DFT results

HSE06 predicts that In on Al's site in alpha-Al2O3 [R-3c] (charge -1, spin 1/2, about C3 symmetry, nucleus: O with 4 Al at 1.86 to 1.99 Å, 3.12 Å from the atom with the most spin, mean of 3 alike) (remark: this charge is never the stable one) has a p-orbital spin population in the atom's PAW sphere of 0.007 electrons.
HSE06 (relaxed in HSE06) gives an O vacancy in amorphous Ga-Zn oxide (Ga:Zn = 1:1) (162-atom sample no. 3) (remark: a learned potential made the glass; not checked against measurements) a percolation threshold energy for long-range hopping above the most stable site, charge state +2 of 1.62 eV.